Calculated properties

formula & space group & system & method & result \\
\hline
HfTeSe & C2/m & at 600 K & r2SCAN+rVV10 & median velocity of phonons carrying heat along the best-conducting direction 1.6 km s⁻¹; median relaxation time τ of the heat carriers in the direction of maximum thermal conductivity 9.4 ps \\
scheelite-type WCaO$_4$ & - & W 4f7/2 core level & HSE06 & electron binding energy with the valence band edge E$_v$ taken as zero 32.06 eV \\
Al$_2$Mg & I4$_1$/amd & - & r2SCAN & Drude plasma energy 8.9 eV; RMS Fermi speed 1.19 ×10⁶ m/s; Allen–Dynes logarithmically averaged phonon energy 23 meV; ħω̄_2 26 meV; EPC constant λ × second moment of the phonon energy ⟨ω²⟩ 310 meV²; phonon energy at which the cumulative electron-phonon coupling λ(ω) reaches half its total 25 meV \\
Lu$_2$C$_3$N$_6$ & R$\bar{3}$c & holes & HSE06 + spin-orbit coupling & S at carrier concentration 1e+18 cm⁻³ and T = 900 K 835 μV/K; S at carrier concentration 1e+19 cm⁻³ and T = 900 K 637 μV/K; S at carrier concentration 1e+20 cm⁻³ and T = 900 K 438 μV/K; S at carrier concentration 1e+21 cm⁻³ and T = 900 K 240 μV/K \\